the reaction Mo(acac)3(g) + 3/2 Si2H6(g) → Mo(s) + 3 SiH3OC(CH3)(CHC(CH3)(O))(g) (acac: acetylacetonate) was studied in r2SCAN+rVV10//rev-vdW-DF2 (remark: this method missed its lab check, putting depositions too far uphill), where its electronic contribution to the reaction energy equals 0.16 eV, its reaction free energy at 200 °C with each gas at 1 bar equals -0.25 eV, its reaction free energy at 300 °C with each gas at 1 bar equals -0.35 eV and its reaction free energy at 400 °C with each gas at 1 bar equals -0.45 eV.

Within optB88-vdW//rev-vdW-DF2, RuO$_{4}$(g) + 8 N$_{2}$H$_{4}$(g) → Ru(s) + 12 H$_{2}$(g) + 8 N$_{2}$(g) + 4 H$_{2}$O(g) (remark: this method missed its lab check, putting depositions too far uphill) is found to have an electronic contribution to the reaction energy of -8.78 eV, a reaction free energy at 200 °C with each gas at 1 bar of -21.16 eV, a reaction free energy at 300 °C with each gas at 1 bar of -23.09 eV and a reaction free energy at 400 °C with each gas at 1 bar of -25.06 eV.